Simulation summary

PtIrSr2CN (space group F222, orthorhombic); r²SCAN (remark: doubtful: the cell and its end members may not have kept one structure); energy of mixing from Sr2IrPtN2 and Sr2IrPtC2 in the Pmmm structure: -52.86 meV/atom
Pt2Ir2Sr4CN3 (space group Fmmm, orthorhombic); r2SCAN+SOC (remark: doubtful: the cell and its end members may not have kept one structure); energy of mixing from Sr2IrPtN2 and Sr2IrPtC2 in the Pmmm structure: -46.76 meV/atom